Simulation summary

We ran optB88-vdW on C40 TaSi2 (P6422) and found that its average DOS within approximately ±0.2 eV of the Fermi level is 0.338 states/eV per atom.
When L12 Ni3Ge (under biaxial strain of -4.5% in the (111) plane, other dimensions fixed) is calculated with MS-PBEl (remark: doubtful: the average over energy may be far from the value at the Fermi level itself, and can even change the other way), the average DOS within approximately ±0.2 eV of the Fermi level is 0.523 states/eV per atom.
We ran LDA (VWN) on orthorhombic TaIr5 (Cmmm, #65) and found that its average DOS within approximately ±0.2 eV of the Fermi level is 0.614 states/eV per atom.
When tetragonal MgYScPt2 (I-4m2, #119) (biaxial ε_∥ = +1.5%, (001) plane) is calculated with TM, the average DOS within approximately ±0.2 eV of the Fermi level is 0.726 states/eV per atom, the strain energy per atom is 3.382 meV per atom and the average of the two in-plane principal stresses (tension taken as positive) is 1.789 GPa.
We ran r2SCAN on cubic LiMgIrSn (F-43m, #216) and found that its average DOS within approximately ±0.2 eV of the Fermi level is 0.396 states/eV per atom, its average Fermi velocity is 8.007 10⁵ m/s, its ħω_p (directional average) is 6.656 eV and its ρ_0λ averaged over transport directions is 9.576 10⁻¹⁶ Ω m².
We ran OFR2 on hexagonal Pt5In (P-62m, #189) and found that its average DOS within approximately ±0.2 eV of the Fermi level is 1.051 states/eV per atom.
We ran optB88-vdW on CuAuSn (I4/mmm) and found that its average DOS within approximately ±0.2 eV of the Fermi level is 0.327 states/eV per atom.
We ran PBEsol on anti-CdI2-type Ta2C (under biaxial strain of +1.6% in the (11-20) plane, other dimensions fixed) and found that its average DOS within approximately ±0.2 eV of the Fermi level is 0.245 states/eV per atom, its strain energy per atom is 13.78 meV per atom and its average of the two in-plane principal stresses (tension taken as positive) is 9.676 GPa.